Calculated properties

Within r2SCAN ΔSCF, an O atom (neighbours Zn at 1.93 Å (which has 4 O), Zn at 2.09 Å (4 O), In at 2.18 Å (4 O), In at 2.23 Å (6 O); 3.15 Å from the defect) at an O vacancy (charge 0; the missing O was bonded to 2 In and 1 Ga; nearest metals In at 1.7 Å, In at 1.8 Å, Ga at 2.4 Å, Ga at 3.5 Å and In at 3.7 Å) in melt-quenched amorphous InGaZnO4 (quench rate 270 K/ps) (remark: not checked against measurements; a learned potential made the glass; includes a lasting rearrangement of the glass) is found to have an O 1s BE shift vs. mean O BE of the defect-free film of -0.14 eV.